Computed values

the study of doping limits (r²SCAN, against HSE06's band edges) gives Bi2O3 (space group Pccn) a n-type doping limit below the conduction-band bottom of 0.51 eV and a p-type doping limit above the valence-band top of 1.18 eV. r2SCAN gives V$_{N}^{0}$ in Hf$_5$Al$_3$N (space group P6$_3$/mcm) a change of the net moment by a vacancy of 0.00 μB.